Simulation summary

| Formula | Symmetry | Method | Cell volume per atom [Å3/atom] |
|---|---|---|---|
| NaAuTe2 | C2/m, #12 | r2SCAN+rVV10 | 30.3 |